Simulation summary

With DFT-HSE06, we obtain for N on O's site next to interstitial F in monoclinic ZrO2 [P21/c] (remark: N_O–F_i can rearrange into a lower defect) a metastable transition level above valence band (+2/+1) of 3.06 eV, a metastable transition level below conduction band (+2/+1) of 2.15 eV, a metastable transition level above valence band (-1/-2) of 2.03 eV and a metastable transition level below conduction band (-1/-2) of 3.17 eV.
Calculations on RuAl2 (110) [I4/mmm, No. 139] (terminated by RuAl2 over RuAl2) with DFT-r2SCAN yield a surface energy of 1.93 J/m2.